{"compound": "cubic Laves phase LuCo2 (111)", "method": "r²SCAN", "work function [eV]": 2.83}
{"compound": "Sc3B4O (0001)", "space_group": "R-3m", "method": "r²SCAN", "work function [eV]": 4.14}
{"compound": "ZnSc12N13", "space_group": "I4/m", "system": "(510) surface", "method": "r²SCAN", "work function [eV]": 4.21}
{"compound": "MgTi2N3 (magnesium titanium nitride)", "space_group": "Immm", "system": "(130)-oriented surface", "method": "r²SCAN", "work function [eV]": 2.89}
{"compound": "SbTe4 (101)", "space_group": "P2_1/m", "method": "r2SCAN+rVV10", "work function [eV]": 4.39}
{"compound": "CrSi12As6 (2-1-19)", "space_group": "R-3", "method": "r²SCAN", "work function [eV]": 5.05}
{"compound": "ZrMoN2", "space_group": "Pnma", "system": "(011) surface", "method": "r²SCAN", "work function [eV]": 2.68}
{"compound": "AgZn3", "space_group": "P-4m2", "system": "(112) surface", "method": "r²SCAN", "work function [eV]": 4.33}
{"compound": "Ir2Sb5As (010)", "space_group": "C2/m", "method": "r²SCAN", "work function [eV]": 4.68}
{"compound": "Ca6RuBi2 intermetallic", "space_group": "P2_1/c", "system": "(011)-oriented surface", "method": "r²SCAN", "work function [eV]": 2.91}
{"compound": "Ta2Nb6B", "space_group": "Cmcm", "system": "(131) surface", "method": "r²SCAN", "work function [eV]": 4.44}
{"compound": "VTc4Si3", "space_group": "I4/mcm", "system": "(100) surface", "method": "r²SCAN", "work function [eV]": 4.56}
{"compound": "Nd2BiO2 (neodymium bismuth oxide)", "space_group": "I4/mmm", "system": "(102)-oriented surface", "method": "r2SCAN+rVV10", "work function [eV]": 3.41}
{"compound": "HfTa8MoGa2 intermetallic", "space_group": "Cccm", "system": "(031)-oriented surface", "method": "r²SCAN", "work function [eV]": 3.96}
{"compound": "Hf2Ti3NbC2N4", "space_group": "P-3m1", "system": "(01-14) surface", "method": "PBEsol", "work function [eV]": 2.96}
{"compound": "W2IrB6 (tungsten iridium boride)", "space_group": "Cmcm", "system": "(021)-oriented surface", "method": "r²SCAN", "work function [eV]": 5.28}